| crystal | case | theory | remark | isotropic part of the ¹³⁹La hyperfine tensor [MHz] | ¹³⁹La dipolar hyperfine term A_dip (A∥ = A_iso + 2A_dip) [MHz] |
|---|---|---|---|---|---|
| A-type lanthanum oxide | oxygen vacancy paired with zirconium substituting for lanthanum, charge 0, spin 1/2, on the O site with 4 La at a mean 2.39 Å, about Cs symmetry, nucleus: La with 7 O at 2.37 to 2.77 Å, 5.04 Å from the atom with the most spin | r2SCAN on HSE06 geometries | hardly checked against measurements for such a metal; this charge is never the stable one; the orbital term is left out, and may be large; the isotropic part lacks core polarization | -7.42 | 2.06 |